Within HSE06 hybrid DFT, substitutional cadmium on the scandium site (Cd_Sc) in orthorhombic scandium indium aluminum nitride (Sc2InAlN4) in Cmmm, No. 65 (1-in-8 replacement) (remark: doubtful: it includes the strain energy of another functional's geometry) is found to have a substitutional energy of 7.5 eV.
Substitutional aluminum on the indium site (Al_In) (site 1 of 3) in rhombohedral scandium indium gallium nitride (ScIn3GaN5) in R3m, No. 160 (1-in-9 replacement) was studied in AM05 (remark: doubtful: it includes the strain energy of another functional's geometry), where its substitutional energy equals -2.8 eV.
Substitutional gold on the copper site (Au_Cu) in tetragonal niobium copper silicide (Nb4CuSi) in P4/mcc, No. 124 (1-in-4 replacement) was studied in r2SCAN+SOC, where its substitutional energy equals -0.2 eV.
Substitutional tungsten on the gold site (W_Au) in cubic AuIn2 intermetallic in Fm-3m, No. 225 (1-in-8 replacement) was studied in DFT (PBEsol), where its substitutional energy equals 3.3 eV.